monoclinic Ba2CaGeTe4 [No. 10], in the Ba2CaSnTe4 lattice | DFT (PBEsol) | frequency of the lowest Γ-point optical mode (negative values denote imaginary frequencies): -42.61 cm^-1 | average high-frequency dielectric constant: 8.983 | orientationally averaged refractive index in the long-wavelength limit: 2.997